Q: What does hybrid DFT (HSE06) give for Li3S3SeV (space group R3m)?
A: The highest zone-centre vibration of the computed cell is 531.4 cm⁻¹.

Q: What does HSE12 give for O2Te (space group C2)?
A: The computed band gap is 4.24 eV.
When O2Te (amorphous) is measured, the optical gap is 3.44 eV.

Task: estimate the TPSS result for Pd5Pt3Si4 (space group I-42m).
Answer: volume 15.4 Å³ per atom

Task: estimate the DFT-PBEsol result for Pb5SrTe6 (space group C2/m).
Answer: volume 34.0 Å³ per atom

Q: What does hybrid DFT (HSE06) give for Ga4ScZr (space group F-43m)?
A: The lowest optical phonon at the zone centre (negative if imaginary) is 71.70 cm⁻¹.

Q: What does DFT (r2SCAN) give for Ti3In2 (space group R-3m) (remark: doubtful)?
A: The density of states within about 0.2 eV of the Fermi level is 0.693 states/eV per atom, the spin polarisation near the Fermi level is -28.70 % and the largest spin moment on one atom is 1.060 μB.

Q: What does hybrid DFT (HSE06) give for YTaO4 (space group I-4m2) (on the lattice of ScTaO4)?
A: The computed band gap is 4.24 eV.
In experiments on unstrained YTaO4 (phase not stated), the optical gap is 5.0 eV (luminescence excitation spectrum).

Q: What does hybrid DFT (HSE06) give for LiNbO6Sc2 (space group R3) (+3% equibiaxial strain in (0001))?
A: The computed smallest direct gap is 5.401 eV, the energy relative to the unstrained cell is 20.55 meV/atom and the mean in-plane stress, positive in tension is 9.171 GPa.